Calculated properties

Within ωB97M-V/SMD//B3LYP-D4 with no outer waters, aqueous [Co(NH2OH)2(H2O)4]²⁺ (octahedral, quartet, ligand bound by 1 O on N and 1 amine N, protonated at O on N and amine N; ligand, in any protonation state: hydroxylamine) is found to have a Wiberg bond order from Co to the ligand's O on N of 0.23, a Wiberg bond order from Co to the ligand's amine N of 0.21, a lowest Wiberg bond order from Co to water of 0.14 and a highest Wiberg bond order from Co to water of 0.16.